| crystal | space group | theory | remark | net spin moment [μ_B/atom] |
|---|---|---|---|---|
| CuMo7O48Ta16 | C2/m, monoclinic | r²SCAN+U | the magnetic order is undecided | 0.0 |